First-principles data

Within r2SCAN molecular dynamics, the recoil ejection of O from the surface of (10-10)-oriented ruthenium with 1.1 × 10¹⁴ oxygen atoms/cm² added to its bare surface (0.92 nm² slab at 0 K, outermost O with 3 bonds to substrate Ru, launched at 6.261 eV along the outward normal, single run) is found to have a maximum attractive force on the departing O atom of 4.40 eV/Å, a displacement of O along the outward surface normal at the maximum restoring force of 0.71 angstrom, a polar emission angle as the O comes clear of the surface of 42 degrees, a kinetic energy of the outgoing oxygen atom transverse to the surface normal as it comes free of 0.30 eV, a kinetic energy E_k of the slab as the oxygen atom comes free of the surface of 0.10 eV and a largest slab-atom displacement at the moment the ejected O comes clear of 0.13 angstrom.